Computed values

DFT (r2SCAN) gives SrAlSiN3 in P2_1, #4 a stiffness coefficient c46 of 16.9 GPa.

DFT (r2SCAN) predicts that Ca2PtO4 in Cmmm, #65 (absolute temperature 300 K) has a median speed of heat-carrying phonons along the highest-κ direction of 3.3 km s⁻¹ and a τ_median of heat carriers along the axis of largest κ of 16 ps.

DFT (r2SCAN) gives KNO2 in Cm, #8 (remark: signs depend on the cell's orientation) a r42^ion of 2.22 pm/V, a r21^ion of -1.14 pm/V, a r62^ion of 1.84 pm/V, a r11^ion of -0.68 pm/V, a r13^ion of 0.28 pm/V and a r23^ion of -0.24 pm/V.

r²SCAN and r²SCAN+rVV10 predicts that HfGe2F8 in C2/m, #12 has an electronic part of the relative permittivity (εel) of 2.67, an ionic dielectric constant of 56.6, an index of refraction of 1.64, a Δn of 0.086, a below-bandgap Fresnel reflectance of 0.058 and an electronic polarisability of 14.1 Å³ per formula unit.

r²SCAN+rVV10 predicts that BaSr2Te3 in P-3m1 (at 300 K) has a grain-interior phonon thermal conductivity parallel to a at 100 nm grain size of 4.9 W/(m K), a κL ∥ b (within one 100 nm grain) of 4.9 W/(m K) and a grain-interior phonon thermal conductivity parallel to c at 100 nm grain size of 4.7 W/(m K).

r²SCAN+rVV10 gives Ba5Bi2O2 in P4/mmm, #123 a dω/dP of the highest-frequency phonon of 4.7 cm-1/GPa, a −d ln ω_max/d ln V of 0.54, a min. Grüneisen γ (modes ≥ 50 cm-1) of 0.54 and a modulus of volume elasticity of 40 GPa.

r²SCAN + SOC predicts that conduction electrons in AuGa5Te8 in C2, #5 (remark: The undoped crystal's own electrons and holes change the coefficient by 10 μV/K or more up to 10¹⁸ per cm³ at 300 K, up to 10¹⁹ at 600 K and up to 10¹⁹ at 900 K, and the second set's often at heavier doping and lower temperature too. Those values hang on the gap, and on giving electrons and holes the same relaxation time. r2SCAN usually makes a gap too narrow. HSE06 gives these bands a gap of 0.44 eV) has a S at carrier concentration 1e+18 cm⁻³ and T = 900 K of -90 μV K⁻¹, a S at carrier concentration 1e+19 cm⁻³ and T = 900 K of -128 μV K⁻¹ and a S at carrier concentration 1e+20 cm⁻³ and T = 900 K of -143 μV K⁻¹.

DFT (r2SCAN) predicts that Cs3B6H12S4Br in P63mc has a lattice vibrational free energy at 50 K of 153 meV/atom, a lattice vibrational free energy at 100 K of 151 meV/atom, a lattice vibrational free energy at 200 K of 140 meV/atom, a lattice vibrational free energy at 298 K of 124 meV/atom, a lattice vibrational free energy at 600 K of 50 meV/atom and a lattice vibrational free energy at 1000 K of -90 meV/atom.

HSE06 + SOC gives p-type transport in AuSbO3 in C2/m, #12 a peak thermoelectric power factor per relaxation time at 300 K of 4.3 ×10¹⁰ W/(m K² s), a peak thermoelectric power factor per relaxation time at 600 K of 12 ×10¹⁰ W/(m K² s) and a peak thermoelectric power factor per relaxation time at 900 K of 21 ×10¹⁰ W/(m K² s).

DFT (r2SCAN) gives AgAlSi3O8 in P-1 a shortest Si–O bond length of 1.60 Å, a shortest Al–O bond length of 1.74 Å and a shortest Ag–O bond length of 2.37 Å.

r²SCAN + SOC predicts that holes in Mg2Al2S5 in P-3m1 has a S at carrier concentration 1e+18 cm⁻³ and T = 300 K of 614 μV K⁻¹, a S at carrier concentration 1e+19 cm⁻³ and T = 300 K of 418 μV K⁻¹, a S at carrier concentration 1e+20 cm⁻³ and T = 300 K of 236 μV K⁻¹ and a S at carrier concentration 1e+21 cm⁻³ and T = 300 K of 58 μV K⁻¹.

r²SCAN + SOC gives electrons in Ag2InGaTe4 in I-4 (remark: The undoped crystal's own electrons and holes change the coefficient by 10 μV/K or more up to 10¹⁸ per cm³ at 900 K, and the second set's often at heavier doping and lower temperature too. Those values hang on the gap, and on giving electrons and holes the same relaxation time. r2SCAN usually makes a gap too narrow. HSE06 gives these bands a gap of 0.93 eV) a maximum PF/τ at 600 K with a Seebeck coefficient of at least 100 μV/K in magnitude of 2.7 ×10¹⁰ W/(m K² s).

HSE06 + SOC gives conduction electrons in LaF3 in P6_3/mmc, #194 (remark: The electrons are so heavy that they may hop rather than move in bands, which the calculation assumes) a S at carrier concentration 1e+18 cm⁻³ and T = 900 K of -919 μV K⁻¹.

r²SCAN + SOC gives BeP2 in C2/c, #15 (remark: The undoped crystal's own electrons and holes change the coefficient by 10 μV/K or more up to 10¹⁸ per cm³ at 900 K, and the second set's often at heavier doping and lower temperature too. Those values hang on the gap, and on giving electrons and holes the same relaxation time. r2SCAN usually makes a gap too narrow. HSE06 gives these bands a gap of 1.53 eV) an intrinsic carrier density at 600 K of 3.6e+15 cm^-3 and an intrinsic carrier density at 900 K of 2.2e+17 cm^-3.

r²SCAN+U predicts that GaCrWO6 in P4_2nm, #102 has an rms vibrational amplitude of gallium along a single axis at T = 298 K of 0.063 Å, an rms vibrational amplitude of chromium along a single axis at T = 298 K of 0.054 Å, an rms vibrational amplitude of tungsten along a single axis at T = 298 K of 0.052 Å and an rms vibrational amplitude of oxygen along a single axis at T = 298 K of 0.068 Å.

r²SCAN + SOC predicts that p-type transport in FeSi-type OsSi in P2_13, #198 (remark: The undoped crystal's own electrons and holes change the coefficient by 10 μV/K or more up to 10¹⁸ per cm³ at 300 K, up to 10²⁰ at 600 K and up to 10²⁰ at 900 K, and the second set's often at heavier doping and lower temperature too. Those values hang on the gap, and on giving electrons and holes the same relaxation time. HSE06 gives these bands a gap of 0.77 eV) has a S at carrier concentration 1e+18 cm⁻³ and T = 300 K of 460 μV K⁻¹, a S at carrier concentration 1e+19 cm⁻³ and T = 300 K of 383 μV K⁻¹, a S at carrier concentration 1e+20 cm⁻³ and T = 300 K of 196 μV K⁻¹ and a S at carrier concentration 1e+21 cm⁻³ and T = 300 K of 58 μV K⁻¹.